First-principles data

Ba2Cl2N2Zr (I4/mmm) / hybrid DFT (HSE06) / calculated band gap Eg: 1.87 eV
bismuth orthoborate (R3m) / hybrid DFT (HSE06) / calculated band gap Eg: 4.46 eV